Computed values

compound	symmetry	case	method	strain energy per atom [meV atom⁻¹]	direction-averaged in-plane stress σ<sub>ip</sub> (positive for tension) [GPa]
AgCd<sub>2</sub>AlTe<sub>4</sub>	I-42m	(001) biaxial strain, ε = +1.5%	DFT-PBEsol	1.902	0.628